## a free-standing (001) film of 4 cation layers cut from monoclinic (P21/c) HfO2, with 2 × (O replaced by 2 F) on each face per 26 Å² cell
one-shot HSE06 on r²SCAN+rVV10 orbitals and geometries results
remark: not checked against measurements; the k-mesh can miss a band edge
average ionization potential of the two surfaces: 10.45 eV
Eea averaged over the two sides: 4.37 eV
theoretical band gap Eg (counting any surface states): 6.07 eV

## slab model of the monoclinic Hf0.5Zr0.5O2 (100) surface (P21/c, free-standing, 6 cation layers), Hf and Zr in alternate planes, with 2 HF taken up on each face per 27 Å² cell
HSE06 on r²SCAN+rVV10 geometries results
remark: this method missed its lab check; sensitive to the arrangement of H; the k-mesh can miss a band edge
ionization energy from the bulk VBM averaged over both surfaces: 8.76 eV

## slab model of the monoclinic ZrO2 (010) surface (P21/c, free-standing, 12 cation layers), bare
r²SCAN+rVV10 results
remark: the same calculation in HSE06 missed its lab check; the k-mesh can miss a band edge
ionization energy from the bulk VBM averaged over both surfaces: 8.06 eV